Simulation summary

Nb<sub>2</sub>HfO<sub>4</sub> in I4<sub>1</sub>/amd, no. 141
functional: DFT-r2SCAN
near-Fermi-level density of states (DOS, window half-width ≈ 0.4 eV): 0.287 states/eV per atom

ZnScBa in P4/mmm, no. 123
functional: DFT-PBEsol
atomic volume: 28 Å3/atom

BeSiP<sub>2</sub> in I-42d, no. 122
functional: LDA+SOC
theoretical minimum direct energy gap: 1.050 eV

Zr<sub>4</sub>CN<sub>2</sub> in I-4m2, no. 119
functional: r2SCAN+D3(BJ)-ATM+SOC
theoretical band gap E<sub>g</sub>: 0.0 eV

YSH in P6<sub>3</sub>/mmc, no. 194, biaxial ε<sub>∥</sub> = -2%, (11-20) plane
functional: DFT-PBEsol
softest optical mode frequency at q = 0 (negative if unstable): 136.8 cm⁻¹

InCuNi<sub>2</sub> in P4/mmm, no. 123
functional: DFT-r2SCAN
K<sub>0</sub>: 162 GPa

LiK<sub>2</sub>F<sub>3</sub> in C2/c, no. 15
functional: PET-MAD-S 1.6 (machine-learned potential)
isotropic shear modulus μ (Hill approximation): 18.93 GPa
modulus of elasticity (Hill average): 47.87 GPa
highest zone-center phonon frequency of the computed cell: 403.8 cm⁻¹
polycrystalline Poisson's ratio ν (Hill average): 0.265
isotropic aggregate V<sub>P</sub>: 4.877 km/s
v<sub>t</sub> (polycrystal): 2.759 km/s

Nb6InSn in Pm-3, +1% uniaxial strain along [001]
functional: DFT-HSE06
near-Fermi-level density of states (DOS, window half-width ≈ 0.2 eV): 1.128 states/eV per atom

PbSiGe<sub>6</sub> in I-4, no. 82
functional: DFT-PBEsol
formation energy from the elements: 0.1 eV atom⁻¹

Ga2PSb in R3m, -1.2% biaxial strain in the (0001) plane
functional: revPBE0+SOC
theoretical minimum direct energy gap: 0.718 eV
energy difference ΔE with respect to the unstrained lattice: 3.316 meV/atom
mean in-plane normal stress in the tension-positive convention: -1.840 GPa

Sr<sub>2</sub>As<sub>2</sub>O<sub>2</sub>Se<sub>3</sub> in C2/m, no. 12
functional: MACE-MPA-0 (machine-learned potential)
highest zone-center phonon frequency of the computed cell: 685.3 cm⁻¹

Al<sub>3</sub>NiCo<sub>2</sub> in P4/mmm, no. 123
functional: mBEEF
near-Fermi-level density of states (DOS, window half-width ≈ 0.2 eV): 0.536 states/eV per atom

Zr3Ta6B2C in C2/m
functional: AM05
remark: doubtful: it includes the strain energy of another functional's geometry
ΔE<sub>mix</sub> vs. Cmmm ZrTa<sub>2</sub>C and Cmmm ZrTa<sub>2</sub>B: -5.096 meV/atom

Pb<sub>2</sub>TiS<sub>3</sub>Se<sub>3</sub> in P3m1, no. 156, with the lattice vectors of TiSn<sub>2</sub>S<sub>3</sub>Se<sub>3</sub>
functional: r2SCAN+D3(BJ)
near-Fermi-level density of states (DOS, window half-width ≈ 0.2 eV): 0.181 states/eV per atom

WRh in Pmma
functional: PBEsol+SOC
remark: doubtful: differences from other cells or methods may come from unequal k-meshes, smearings or other settings
softest optical mode frequency at q = 0 (negative if unstable): 92.59 cm⁻¹

Fr2AgBiBr2Cl4 in I4/mmm
functional: DFT-r2SCAN
softest optical mode frequency at q = 0 (negative if unstable): 19.35 cm⁻¹
mean electronic dielectric constant ε<sub>∞</sub>: 4.054
mean long-wavelength refractive index: 2.013
extraordinary minus ordinary refractive index: 0.138